| Compound | Space group | Case | Functional | Remark | Result |
|---|---|---|---|---|---|
| cubic perovskite F3KNi | - | (001) plane strained biaxially by -1.5% | SevenNet-l3i5 (machine-learned potential) | - | average volume per atom 13.3 Å3/atom |
| YNiO3 | Pnma | - | r²SCAN | doubtful: it includes the strain energy of another functional's geometry | enthalpy of formation -2.56 eV per atom |
| C18F12 | C2/c | - | rVV10 | without LO-TO splitting | ω_max(Γ) 1611 cm-1 |
| GaHNaP | #186 | - | vdW-DF-C09 | - | average volume per atom 17.2 Å3/atom |